Calculated properties

Formula  System  Functional  Remark  Result
CFCl⁺ + H + 2e⁻ channel in electron ionization of gaseous CHFCl  -  CCSD(T)//ωB97X-D3(BJ)  not checked against measurements  0 K thermochemical threshold energy 13.33 eV
Ga$_2$Se$_3$ analogue of monolayer α-In$_2$Se$_3$  at +4% biaxial strain, in a form with sixfold metals and the middle anion moved along a lattice vector, on the polar form's lattice  r²SCAN+rVV10  not checked against measurements  energy relative to the polar phase -43.50 meV per 5-atom cell